DSH run on Rb2CaSe2O8 (space group R-3m), -1.5% biaxial strain in the (0001) plane finished: calculated smallest direct gap = 8.624 eV
revTPSS run on In2Zn2O5 (space group P-3m1) finished: calculated smallest direct gap = 1.190 eV
HSE run on SrSn3Ti4O12 (space group Amm2, No. 38), uniaxial strain ε = -0.5% along [010] finished: calculated smallest direct gap = 2.388 eV
HSE run on SnGe9Si2 (space group P-4m2, No. 115) finished: calculated smallest direct gap = 0.712 eV
HSE run on Sc2SeTe2 (space group R3m), -2.4% biaxial strain in the (0001) plane finished: calculated smallest direct gap = 1.692 eV
GGA-PBEsol run on caesium oxide (Cs2O) (space group R-3m, No. 166) finished: calculated smallest direct gap = 1.502 eV
QSGW run on chalcopyrite magnesium silicon phosphide, uniaxial ε_[110] = -4.5%, ε_⊥ = 0 finished: calculated smallest direct gap = 2.198 eV [measured: unstrained MgSiP2 (chalcopyrite, I-42d): band gap 2.03 eV]
RS-DDH run on TlNO2 (space group P3121), +2.4% biaxial strain in the (0001) plane finished: calculated smallest direct gap = 4.060 eV
DD-RSH-CAM run on VNO5 (space group P4/nmm, No. 129) finished: calculated smallest direct gap = 4.589 eV, median optical excitation energy = 8.810 eV
HSE run on Ba2Bi2O7 (space group Imma, No. 74) finished: calculated smallest direct gap = 1.651 eV
HSE03 run on tristrontium tungstate (Sr3WO6) (space group Fm-3m, No. 225), under 3 GPa pressure finished: calculated smallest direct gap = 4.028 eV
HSE run on tetragonal WO3 (space group P4/ncc), -0.75% uniaxial strain along [001] finished: calculated smallest direct gap = 2.135 eV, median optical excitation energy = 5.776 eV [measured: unstrained WO3 (P21/c): smallest direct gap 3.5 eV (direct optical gap, photoelectrochemical)]
evGW0@r2SCAN run on cubic rubidium cadmium fluoride finished: calculated smallest direct gap = 8.574 eV, median optical excitation energy = 18.56 eV
vdW-DF run on Ag2CaI4 (space group C2/m, No. 12) finished: calculated smallest direct gap = 2.230 eV
GGA-PBEsol run on Ca3MgZn2N2As2 (space group Pm, No. 6) finished: calculated smallest direct gap = 0.482 eV
r²SCAN run on AgNaIn2Te4 (space group I-42m) finished: calculated smallest direct gap = 0.644 eV